Simulation summary

| compound | symmetry | system | method | work function φ [eV] |
|---|---|---|---|---|
| BaCo2Ga5 | Immm | (010) surface, 10.3 Å film | N12 | 3.41 |
| ordered LaP0.5As0.5 | R-3m | (11-20) surface plane, 6.4 Å thick | r2SCAN+rVV10 | 3.43 |